Calculated properties

formula & symmetry & functional & mean distance d$_{avg}$ of the 4 nearest atoms from the Cd site [Å] \\
\hline
CdZn2STeSe & No. 5 & r²SCAN & 2.635 \\
BeCd$_{3}$SeTe$_{3}$ & Cm, monoclinic & r²SCAN & 2.778 \\
Sr$_{2}$CdSn$_{3}$ & Cm, monoclinic & PBEsol & 2.948 \\
Cd2Si2PSb3 & C2 & HSE06 & 2.761 \\